Within GGA-PBEsol, a Zn_Au center (site 2 of 3) in orthorhombic Al1 Au4 Ga3 La2 (C222, no. 21) (1-in-12 replacement) is found to have a substitution energy of 0.35 eV.
Within HSE06, a (110) film of RuCo2Al (about 8 Å thick) (remark: doubtful) is found to have an E_vac − E_F of 4.88 eV.
Within HSE06, InGa3N2Sb2 (Cm) (remark: doubtful: it includes the strain energy of another functional's geometry) is found to have a heat of formation of 0.05 eV/atom.
A Ca_Ba center (10-fold site) in monoclinic Ba1 Ir1 O3 (C2/c, no. 15) (1-in-6 replacement) was studied in r²SCAN (remark: doubtful: it includes the strain energy of another functional's geometry), where its substitution energy equals 0.32 eV.